{"formula": "SbTeSe3", "sg": "P21/m", "xc": "r²SCAN+rVV10", "ε2 at 0.5 eV excluding the intraband (Drude) term": 1.4, "ε2 at 0.75 eV excluding the intraband (Drude) term": 0.70, "ε2 at 1 eV excluding the intraband (Drude) term": 0.89, "ε2 at 1.25 eV excluding the intraband (Drude) term": 1.4, "ε2 at 1.5 eV excluding the intraband (Drude) term": 2.9, "ε2 at 2 eV excluding the intraband (Drude) term": 8.2}
{"formula": "A15 Nb₃In", "xc": "r2SCAN meta-GGA", "ε2 at 3 eV excluding the intraband (Drude) term": 20, "ε2 at 5 eV excluding the intraband (Drude) term": 8.3}
{"formula": "Sr₂YZn₄Si₄", "sg": "Immm", "xc": "r2SCAN meta-GGA", "ε2 at 3 eV excluding the intraband (Drude) term": 18, "ε2 at 5 eV excluding the intraband (Drude) term": 8.3}
{"formula": "Sc₈CP₃Se₃", "sg": "R3̄m", "xc": "r2SCAN meta-GGA", "ε2 at 3 eV excluding the intraband (Drude) term": 8.6, "ε2 at 5 eV excluding the intraband (Drude) term": 8.1}
{"formula": "Os3AlSi2", "sg": "P4/mmm", "xc": "r2SCAN meta-GGA", "ε2 at 3 eV excluding the intraband (Drude) term": 10, "ε2 at 5 eV excluding the intraband (Drude) term": 9.8}
{"formula": "Mg₃In₂Al", "sg": "Cmmm", "xc": "r2SCAN meta-GGA", "ε2 at 3 eV excluding the intraband (Drude) term": 7.0, "ε2 at 5 eV excluding the intraband (Drude) term": 1.2}
{"formula": "Zr₁₀Ga₆N", "sg": "P3̄1m", "xc": "r2SCAN meta-GGA", "ε2 at 0.5 eV excluding the intraband (Drude) term": 51, "ε2 at 0.75 eV excluding the intraband (Drude) term": 40, "ε2 at 1 eV excluding the intraband (Drude) term": 32, "ε2 at 1.25 eV excluding the intraband (Drude) term": 23, "ε2 at 1.5 eV excluding the intraband (Drude) term": 20, "ε2 at 2 eV excluding the intraband (Drude) term": 19}
{"formula": "Y2Ni4GeAs3", "sg": "P-4m2", "xc": "r2SCAN meta-GGA", "ε2 at 3 eV excluding the intraband (Drude) term": 11, "ε2 at 5 eV excluding the intraband (Drude) term": 9.0}
{"formula": "La₁₀Ge₃P₃", "sg": "P6̄2m", "xc": "r2SCAN meta-GGA", "ε2 at 3 eV excluding the intraband (Drude) term": 12, "ε2 at 5 eV excluding the intraband (Drude) term": 8.3}
{"formula": "ordered Ta₀.₅Nb₀.₅Pd₂", "sg": "Pmmm", "xc": "r2SCAN meta-GGA", "ε2 at 3 eV excluding the intraband (Drude) term": 20, "ε2 at 5 eV excluding the intraband (Drude) term": 11}
{"formula": "La₃Cu₄Ag₂", "sg": "C2/m", "xc": "r2SCAN meta-GGA", "ε2 at 3 eV excluding the intraband (Drude) term": 8.2, "ε2 at 5 eV excluding the intraband (Drude) term": 4.8}
{"formula": "YbRuIrGe₂", "sg": "I4̄m2", "xc": "r2SCAN meta-GGA", "ε2 at 3 eV excluding the intraband (Drude) term": 10, "ε2 at 5 eV excluding the intraband (Drude) term": 9.4}
{"formula": "LaYRh₄Sn₂", "sg": "P6̄m2", "xc": "r2SCAN meta-GGA", "ε2 at 0.5 eV excluding the intraband (Drude) term": 79, "ε2 at 0.75 eV excluding the intraband (Drude) term": 45, "ε2 at 1 eV excluding the intraband (Drude) term": 25, "ε2 at 1.25 eV excluding the intraband (Drude) term": 26, "ε2 at 1.5 eV excluding the intraband (Drude) term": 25, "ε2 at 2 eV excluding the intraband (Drude) term": 16}
{"formula": "BaSrAg₂Zn₂", "sg": "P3̄m1", "xc": "r2SCAN meta-GGA", "ε2 at 0.5 eV excluding the intraband (Drude) term": 75, "ε2 at 0.75 eV excluding the intraband (Drude) term": 37, "ε2 at 1 eV excluding the intraband (Drude) term": 23, "ε2 at 1.25 eV excluding the intraband (Drude) term": 22, "ε2 at 1.5 eV excluding the intraband (Drude) term": 14, "ε2 at 2 eV excluding the intraband (Drude) term": 10}
{"formula": "Mn", "sg": "Im3̄m", "xc": "r2SCAN meta-GGA", "ε2 at 0.5 eV excluding the intraband (Drude) term": 9.1, "ε2 at 0.75 eV excluding the intraband (Drude) term": 4.6, "ε2 at 1 eV excluding the intraband (Drude) term": 2.8, "ε2 at 1.25 eV excluding the intraband (Drude) term": 4.3, "ε2 at 1.5 eV excluding the intraband (Drude) term": 5.1, "ε2 at 2 eV excluding the intraband (Drude) term": 8.0}
{"formula": "Y₂Ir₂In", "sg": "Immm", "xc": "r2SCAN meta-GGA", "ε2 at 3 eV excluding the intraband (Drude) term": 17, "ε2 at 5 eV excluding the intraband (Drude) term": 6.7}
{"formula": "LaPdCuGa2", "sg": "I-4m2", "xc": "r2SCAN meta-GGA", "ε2 at 0.5 eV excluding the intraband (Drude) term": 97, "ε2 at 0.75 eV excluding the intraband (Drude) term": 42, "ε2 at 1 eV excluding the intraband (Drude) term": 31, "ε2 at 1.25 eV excluding the intraband (Drude) term": 18, "ε2 at 1.5 eV excluding the intraband (Drude) term": 13, "ε2 at 2 eV excluding the intraband (Drude) term": 10}
{"formula": "Y2CuGe", "sg": "Amm2", "xc": "r2SCAN meta-GGA", "ε2 at 0.5 eV excluding the intraband (Drude) term": 38, "ε2 at 0.75 eV excluding the intraband (Drude) term": 22, "ε2 at 1 eV excluding the intraband (Drude) term": 22, "ε2 at 1.25 eV excluding the intraband (Drude) term": 26, "ε2 at 1.5 eV excluding the intraband (Drude) term": 16, "ε2 at 2 eV excluding the intraband (Drude) term": 16}
{"formula": "Sc₂CuZn", "sg": "P4/mmm", "xc": "r2SCAN meta-GGA", "ε2 at 0.5 eV excluding the intraband (Drude) term": 57, "ε2 at 0.75 eV excluding the intraband (Drude) term": 21, "ε2 at 1 eV excluding the intraband (Drude) term": 9.7, "ε2 at 1.25 eV excluding the intraband (Drude) term": 13, "ε2 at 1.5 eV excluding the intraband (Drude) term": 11, "ε2 at 2 eV excluding the intraband (Drude) term": 11}
{"formula": "NbIr₃Al₂", "sg": "P4/mmm", "xc": "r2SCAN meta-GGA", "ε2 at 0.5 eV excluding the intraband (Drude) term": 17, "ε2 at 0.75 eV excluding the intraband (Drude) term": 9.8, "ε2 at 1 eV excluding the intraband (Drude) term": 5.2, "ε2 at 1.25 eV excluding the intraband (Drude) term": 4.7, "ε2 at 1.5 eV excluding the intraband (Drude) term": 8.2, "ε2 at 2 eV excluding the intraband (Drude) term": 20}
{"formula": "La₂Mo₂Ge₂C", "sg": "C2/m", "xc": "r2SCAN meta-GGA", "ε2 at 0.5 eV excluding the intraband (Drude) term": 32, "ε2 at 0.75 eV excluding the intraband (Drude) term": 30, "ε2 at 1 eV excluding the intraband (Drude) term": 23, "ε2 at 1.25 eV excluding the intraband (Drude) term": 22, "ε2 at 1.5 eV excluding the intraband (Drude) term": 21, "ε2 at 2 eV excluding the intraband (Drude) term": 20}
{"formula": "NiCuZn2", "sg": "P4/mmm", "xc": "r2SCAN meta-GGA", "ε2 at 0.5 eV excluding the intraband (Drude) term": 32, "ε2 at 0.75 eV excluding the intraband (Drude) term": 9.7, "ε2 at 1 eV excluding the intraband (Drude) term": 6.9, "ε2 at 1.25 eV excluding the intraband (Drude) term": 7.0, "ε2 at 1.5 eV excluding the intraband (Drude) term": 6.3, "ε2 at 2 eV excluding the intraband (Drude) term": 14}
{"formula": "ScHf2Zr5", "sg": "I4/mmm", "xc": "r2SCAN meta-GGA", "ε2 at 3 eV excluding the intraband (Drude) term": 15, "ε2 at 5 eV excluding the intraband (Drude) term": 7.1}
{"formula": "Ca₄AuGa", "sg": "C2/c", "xc": "r2SCAN meta-GGA", "ε2 at 0.5 eV excluding the intraband (Drude) term": 55, "ε2 at 0.75 eV excluding the intraband (Drude) term": 51, "ε2 at 1 eV excluding the intraband (Drude) term": 34, "ε2 at 1.25 eV excluding the intraband (Drude) term": 21, "ε2 at 1.5 eV excluding the intraband (Drude) term": 14, "ε2 at 2 eV excluding the intraband (Drude) term": 7.8}
{"formula": "HfNb2Au6", "sg": "R-3m", "xc": "r2SCAN meta-GGA", "ε2 at 3 eV excluding the intraband (Drude) term": 14, "ε2 at 5 eV excluding the intraband (Drude) term": 11}
{"formula": "LaMg₂AuGa", "sg": "I4mm", "xc": "r2SCAN meta-GGA", "ε2 at 0.5 eV excluding the intraband (Drude) term": 65, "ε2 at 0.75 eV excluding the intraband (Drude) term": 45, "ε2 at 1 eV excluding the intraband (Drude) term": 32, "ε2 at 1.25 eV excluding the intraband (Drude) term": 28, "ε2 at 1.5 eV excluding the intraband (Drude) term": 27, "ε2 at 2 eV excluding the intraband (Drude) term": 17}
{"formula": "ScRhSb", "sg": "Pnma", "xc": "r2SCAN meta-GGA", "ε2 at 0.5 eV excluding the intraband (Drude) term": 34, "ε2 at 0.75 eV excluding the intraband (Drude) term": 19, "ε2 at 1 eV excluding the intraband (Drude) term": 23, "ε2 at 1.25 eV excluding the intraband (Drude) term": 19, "ε2 at 1.5 eV excluding the intraband (Drude) term": 15, "ε2 at 2 eV excluding the intraband (Drude) term": 14}
{"formula": "Mg3In4Sn", "sg": "C2/m", "xc": "r2SCAN meta-GGA", "ε2 at 3 eV excluding the intraband (Drude) term": 7.7, "ε2 at 5 eV excluding the intraband (Drude) term": 1.8}
{"formula": "β-CeS₂", "xc": "r2SCAN meta-GGA", "ε2 at 3 eV excluding the intraband (Drude) term": 4.5, "ε2 at 5 eV excluding the intraband (Drude) term": 8.5}
{"formula": "Ti6C3O2N", "sg": "C2/m", "xc": "r2SCAN meta-GGA", "ε2 at 3 eV excluding the intraband (Drude) term": 6.7, "ε2 at 5 eV excluding the intraband (Drude) term": 9.5}
{"formula": "Dy₃Ag₄Sn₄", "sg": "Immm", "xc": "r2SCAN meta-GGA", "ε2 at 3 eV excluding the intraband (Drude) term": 20, "ε2 at 5 eV excluding the intraband (Drude) term": 7.2}
{"formula": "YSc₆S₈", "sg": "Fm3̄m", "xc": "r2SCAN meta-GGA", "ε2 at 3 eV excluding the intraband (Drude) term": 1.4, "ε2 at 5 eV excluding the intraband (Drude) term": 6.6}